First-principles data

| Formula | Case | Method | Remark | Result |
|---|---|---|---|---|
| bare Si0.5Ge0.5(100), with buckled dimers (p(2×2)) | surface Si atom (bonded to 3 Ge, and to F of the adsorbate; 0.5 Å below the adsorbate-free surface's top heavy atom) beside reacted BF3 (split into BF2 (on Ge) and F (on Si)), coverage 0.82 per nm² | r²SCAN on r²SCAN+rVV10 geometries | one random arrangement of the alloy; other products may be lower | Q_Bader of Si (ground state) 1.10 e; Bader charge of Si with the core hole (hole charge included) 0.42 e |
| clean Si(111)-(2×2) adatom–rest-atom surface | surface Si atom (bonded to 4 Si; 2.0 Å below the adsorbate-free surface's top heavy atom; one of 2 alike) beside reacted BCl3 (split into BCl2 (on Si) and Cl (on Si)), coverage 0.65 × 10¹⁴ cm⁻² | r²SCAN on r²SCAN+rVV10 geometries | the real surface's full reconstruction is left out; other products may be lower | Q_Bader of Si (ground state) 0.02 e; Bader charge of Si with the core hole (hole charge included) -1.46 e; spread of initial-state Si 2p3/2 binding-energy shifts over like sites (maximum minus minimum) 0.10 eV |